We ran RPBE on rescaled rev-vdW-DF2 geometries on P_Si in CoSi₂(110) (Co/Si-terminated, site depth 1.9 Å) (remark: the same calculation in rev-vdW-DF2 missed its lab check on pure metals) and found that its substitution energy of P for Si (P referenced to gas-phase PH₃ minus 3/2 H₂, Si to solid Si) is 0.34 eV and its impurity segregation energy, E(this site) − E(same site type 3.8 Å deep) is 0.07 eV.

When N_Si in NiSi(111) (Ni/Si-terminated, site depth 4.9 Å) (crystal axes b, a, c in order of increasing length) is calculated with BEEF-vdW on rescaled rev-vdW-DF2 geometries (remark: the same calculation in rev-vdW-DF2 missed its lab check on pure metals), the substitution energy of N for Si (N referenced to gas-phase NH₃ minus 3/2 H₂, Si to solid Si) is 3.78 eV.

When the Ti_Co defect 4.3 Å beneath the Co/Si-terminated (100) surface of CoSi is calculated with rev-vdW-DF2 (remark: this method missed its lab check on pure metals; the clean slab may be magnetic), the ΔE for host + Ti(s) → host with Ti replacing one Co + Co(s, ferromagnetic) is 1.40 eV.

When Cu in place of one Mo atom 3.1 Å below the Si-terminated tetragonal MoSi2(112) surface is calculated with BEEF-vdW on rescaled rev-vdW-DF2 geometries (remark: the same calculation in rev-vdW-DF2 missed its lab check on pure metals), the substitution energy of Cu for Mo relative to bulk Cu and bulk Mo is 2.47 eV and the impurity segregation energy, E(this site) − E(same site type 5.0 Å deep) is -0.48 eV.

When the Si-terminated C54-TiSi₂(111) slab with one Hf-for-Si substitution in its top atomic layer (hafnium atom shifts off its nominal site on relaxing, crystal axes a < b < c) is calculated with r²SCAN+rVV10 on rescaled rev-vdW-DF2 geometries (remark: the same calculation in rev-vdW-DF2 missed its lab check on pure metals; the clean surface is partly reconstructed), the substitution energy of Hf for Si relative to bulk Hf and bulk Si is 1.22 eV and the impurity segregation energy, E(this site) − E(same site type 4.4 Å deep) is 0.02 eV.

We ran r²SCAN+rVV10 on rescaled rev-vdW-DF2 geometries on a single tungsten solute atom on a substitutional site 1.8 Å below the (100) surface of iridium (remark: the same calculation in rev-vdW-DF2 missed its lab check on pure metals; the real surface reconstructs, unlike this one) and found that its substitution energy of W for Ir relative to bulk W and bulk Ir is -1.48 eV and its impurity segregation energy, E(this site) − E(same site type 3.8 Å deep) is -0.54 eV.

We ran BEEF-vdW on rescaled rev-vdW-DF2 geometries on S_Rh in RhAl(110) (Al/Rh-terminated, site depth 2.3 Å) (relaxed S position: off-site) (remark: the same calculation in rev-vdW-DF2 missed its lab check on pure metals) and found that its ΔE for host + H₂S(g) → host with S replacing one Rh + H₂(g) + Rh(s) is 3.10 eV and its impurity segregation energy, E(this site) − E(same site type 4.3 Å deep) is -0.77 eV.

We ran BEEF-vdW on rescaled rev-vdW-DF2 geometries on a single tantalum solute atom on a substitutional site 2.1 Å below the (0001) surface of ruthenium (remark: the same calculation in rev-vdW-DF2 missed its lab check on pure metals) and found that its substitution energy of Ta for Ru relative to bulk Ta and bulk Ru is -1.17 eV and its impurity segregation energy, E(this site) − E(same site type 4.2 Å deep) is -0.49 eV.

We ran RPBE on rescaled rev-vdW-DF2 geometries on the As_Si defect 2.1 Å beneath the Sc-terminated (010) surface of ScSi (axes c < a < b) (remark: the same calculation in rev-vdW-DF2 missed its lab check on pure metals) and found that its substitution energy of As for Si (As referenced to gas-phase AsH₃ minus 3/2 H₂, Si to solid Si) is -0.57 eV and its impurity segregation energy, E(this site) − E(same site type 5.4 Å deep) is -0.02 eV.

When Ru/Si-terminated CsCl-type RuSi(110) with one Ru atom replaced by C at a depth of 2.2 Å (relaxed C position: off-site) is calculated with r²SCAN+rVV10 on rescaled rev-vdW-DF2 geometries (remark: the same calculation in rev-vdW-DF2 missed its lab check on pure metals; metastable, as the impurity lies lower away from the site), the energy cost of replacing one ruthenium atom by carbon, relative to gaseous CH₄ less 2 H₂ and to solid ruthenium is 5.28 eV and the impurity segregation energy, E(this site) − E(same site type 4.2 Å deep) is -0.25 eV.

We ran BEEF-vdW on rescaled rev-vdW-DF2 geometries on Mn in place of one Mo atom 4.0 Å below the stepped Mo(321) surface (remark: the same calculation in rev-vdW-DF2 missed its lab check on pure metals; its moment differs between functionals, so its structure may too) and found that its formation energy of substitutional Mn with respect to an isolated Mn atom and elemental solid Mo is -2.87 eV.

When Sb substituting for one Al atom at a depth of 5.4 Å in Al-terminated Al₃Ti(110) is calculated with rev-vdW-DF2 (remark: this method missed its lab check on pure metals), the substitution energy of Sb for Al (Sb referenced to gas-phase SbH₃ minus 3/2 H₂, Al to solid Al) is -1.19 eV.

When substitutional Ag at the Ti site 4.2 Å below the Al-terminated γ-TiAl(110) surface (planes indexed using the cell with four atoms) is calculated with RPBE on rescaled rev-vdW-DF2 geometries (remark: the same calculation in rev-vdW-DF2 missed its lab check on pure metals), the substitution energy of Ag for Ti relative to bulk Ag and bulk Ti is 0.82 eV.

When the P_Al defect 4.2 Å beneath the Al/Ni-terminated (110) surface of NiAl is calculated with rev-vdW-DF2 (remark: this method missed its lab check on pure metals), the substitution energy of P for Al (P referenced to gas-phase PH₃ minus 3/2 H₂, Al to solid Al) is 0.85 eV.

We ran rev-vdW-DF2 on Cl in place of one N atom 2.1 Å below the TiN(100) surface (remark: this method missed its lab check on pure metals) and found that its substitution energy (Cl taken from gaseous HCl minus ½ H2, N returned to gaseous NH3 minus 3/2 H2) is 4.97 eV and its impurity segregation energy, E(this site) − E(same site type 4.3 Å deep) is 0.51 eV.

When N_W in the outermost atomic layer of W(110) (relaxed N position: off-site) is calculated with BEEF-vdW on rescaled rev-vdW-DF2 geometries (remark: the same calculation in rev-vdW-DF2 missed its lab check on pure metals; metastable, as the impurity lies lower away from the site), the substitution energy of N for W (N referenced to gas-phase NH₃ minus 3/2 H₂, W to solid W) is 0.82 eV and the impurity segregation energy, E(this site) − E(same site type 4.4 Å deep) is -2.40 eV.

We ran r²SCAN+rVV10 on rescaled rev-vdW-DF2 geometries on a single magnesium solute atom on a substitutional site 4.6 Å below the (111) surface of platinum (remark: the same calculation in rev-vdW-DF2 missed its lab check on pure metals) and found that its substitution energy of Mg for Pt relative to bulk Mg and bulk Pt is -2.68 eV.

We ran r²SCAN+rVV10 on rescaled rev-vdW-DF2 geometries on a single gallium solute atom on a substitutional site 4.5 Å below the (111) surface of palladium (remark: the same calculation in rev-vdW-DF2 missed its lab check on pure metals) and found that its substitution energy of Ga for Pd (Ga referenced to gas-phase GaH₃ minus 3/2 H₂, Pd to solid Pd) is -3.77 eV.

When Cl in place of one Sc atom 4.9 Å below the Al/Sc-terminated Al3Sc(111) surface (Cl relaxes off the site) is calculated with rev-vdW-DF2 (remark: this method missed its lab check on pure metals), the E_f(Cl_Sc) vs. HCl(g) − 0.5 H₂(g) and solid Sc is 4.00 eV.

When the Ni_Al defect 4.1 Å beneath the Al/Co-terminated (110) surface of CoAl is calculated with BEEF-vdW on rescaled rev-vdW-DF2 geometries (remark: the same calculation in rev-vdW-DF2 missed its lab check on pure metals), the E_f(Ni_Al) referenced to solid Al and FM bulk Ni is 1.78 eV.

When a single Ag_Rh defect on a site 0.7 Å under the stepped (211) surface of Rh is calculated with rev-vdW-DF2 (remark: this method missed its lab check on pure metals), the substitution energy of Ag for Rh relative to bulk Ag and bulk Rh is 0.09 eV and the impurity segregation energy, E(this site) − E(same site type 4.5 Å deep) is -1.06 eV.

When substitutional I at the Ti site 3.8 Å below the Si/Ti-terminated Ti5Si3(0001) surface is calculated with RPBE on rescaled rev-vdW-DF2 geometries (remark: the same calculation in rev-vdW-DF2 missed its lab check on pure metals), the E_f(I_Ti) vs. HI(g) − 0.5 H₂(g) and solid Ti is 5.93 eV.

We ran BEEF-vdW on rescaled rev-vdW-DF2 geometries on the C_Ta defect 0.8 Å beneath the Si-terminated (10-12) surface of TaSi₂ (relaxed C position: off-site) (remark: the same calculation in rev-vdW-DF2 missed its lab check on pure metals; metastable, as a structure with a displaced host atom lies over 1 eV lower) and found that its energy cost of replacing one tantalum atom by carbon, relative to gaseous CH₄ less 2 H₂ and to solid tantalum is 5.08 eV.

We ran rev-vdW-DF2 on Nb substituting for one Si atom at a depth of 1.4 Å in Si-terminated NiSi₂(111) (remark: this method missed its lab check on pure metals) and found that its substitution energy of Nb for Si relative to bulk Nb and bulk Si is 0.93 eV and its impurity segregation energy, E(this site) − E(same site type 4.6 Å deep) is 0.29 eV.